Rb2AuCl in Cmcm, -1.2% uniaxial strain along [010] | hybrid DFT (HSE06) | calculated band gap 0.78 eV
ordered Ta0.5Nb0.5Co2Al3 in I4/mmm | AM05 | formation energy -0.50 eV per atom
CdHg5Te6 (cadmium mercury telluride) in P3m1, -1.6% uniaxial strain along [0001] | DFT-PBEsol | lowest optical phonon at the zone centre (negative if imaginary) 14.56 cm⁻¹
ZnAsTe in Pmn21, on the lattice of CoAsTe | DFT (LDA) | density of states within about 0.2 eV of the Fermi level 0.383 states/eV per atom